Calculated properties

Within PBEsol, the (001) facet of LaRu₂Si₂ [I4/mmm, #139] is found to have a surface energy γ of 1.47 J/m^2.

stannite Ag₂CdGeSe₄ was studied in HSE06, where its computed minimum vertical gap between the valence and conduction bands equals 0.88 eV.

CaVO₂ [R-3m, #166] was studied in HSE06, where its Λ_50 at 300 K (phonon BTE, HSE06) equals 47.3 nm and its fractional four-phonon scattering rate Γ_4/Γ_tot of heat-carrying phonons at 300 K from the HSE06 Boltzmann transport equation (BTE) equals 5.5 %.

Hf₂Ir₅Si₃ [Cmc2₁, #36] was studied in r2SCAN, where its electrical resistivity at 300 K equals 105.0 μΩ·cm.

HgGaON [Pca2₁, #29] was studied in HSE06, where its formation enthalpy equals -0.41 eV atom⁻¹.

Within r2SCAN, matlockite-type BaBrF [P4/nmm, #129] is found to have a density ρ of 5.13 g/cm³, a decomposition energy (negative if stable) of -66 meV atom⁻¹ and an atomisation energy per atom of 4.86 eV atom⁻¹. Experiment gives it a density of 4.96 g/cm³ (tetragonal).

Within AMSET, without screening, in r²SCAN with spin-orbit coupling, YCuTe₂ [P3m1, #156] (temperature: 600, carriers: electrons, doping: 19) is found to have an electron mobility at 600 K (AMSET) of 23 cm²/Vs, a Seebeck coefficient calculated with AMSET at 600 K and an electron concentration of 10¹⁹ cm⁻³ of -472 μV/K and a peak n-type thermoelectric power factor S²σ at 600 K from AMSET of 40.2 μW/(cm K²).

elpasolite Cs₂KInF₆ [Fm-3m, #225] was studied in evGW0, where its computed VBM–CBM gap equals 10.39 eV.

KLaW2O8 [C2/m] was studied in HSE06, where its volume equals 14.4 A^3/atom.

The (10-10) facet of Ba₃IrN₃ [P6₃/m, #176] was studied in r²SCAN+rVV10, where its vacuum work function equals 2.29 eV.

Within r2SCAN, Fe₆Ga₂B [P-62m, #189] is found to have a G of 78 GPa and a Young's modulus of elasticity of 202 GPa.

Y₂Cu₂Ge₃ [Cmcm, #63] (spin-orbit: if heavy) was studied in phonons alone in r²SCAN, at 300 K, where its ρ_ph(300 K) equals 57.58 μΩ·cm and its r2SCAN electron mean free path at 300 K, including any spin-orbit correction equals 4.5 nm.

Sr2SnO4 [P42/ncm] was studied in r2SCAN, where its density ρ equals 5.71 g/cm³, its decomposition energy (negative if stable) equals -11 meV atom⁻¹ and its atomisation energy per atom equals 5.24 eV atom⁻¹.

Within r2SCAN, A15 V3Pt [Pm-3n] is found to have a bulk modulus B of 212 GPa.

SiTe₂ [P-3m1, #164] was studied in derived from Eliashberg theory (on r²SCAN's linear response, with PBEsol's spin-orbit correction), where its thermodynamic critical magnetic field at 0 K equals 34 mT.

Within rev-vdW-DF2, ZrInAl [I4₁/amd, #141] is found to have a formation enthalpy of -0.41 eV atom⁻¹.

Within r2SCAN, Ca₂Al₄Si₅O₁₈ [Cccm, #66] is found to have a magnetic moment per atom of 0.00 μB/atom.

Within r2SCAN, V2Si2O7 [P-1] is found to have a volume of 10.8 A^3/atom.

Within r2SCAN, the (021) surface of Sr2HfS4 [Pbam] is found to have a surface energy γ of 0.52 J/m^2.

Within PBEsol, the (114) surface of Sr4CdTl3 [I4/mmm] is found to have a surface energy γ of 0.56 J/m^2.

Within r2SCAN, CaCu₂As₂ [I4/mmm, #139] is found to have a formation enthalpy of -0.56 eV atom⁻¹.

Within r2SCAN, CoNbO₄ [C2/m, #12] is found to have a bulk modulus B of 195 GPa.

Within r2SCAN, Ba4Nb2WO12 [R-3m] is found to have a density ρ of 6.73 g/cm³, a decomposition energy (negative if stable) of 16 meV atom⁻¹ and an atomisation energy per atom of 6.41 eV atom⁻¹.

Within r2SCAN, Nd₅Pb₂Sn₂ [Cmce, #64] (remark: 4f moments left out) is found to have a magnetic moment per atom of 0.00 μB/atom.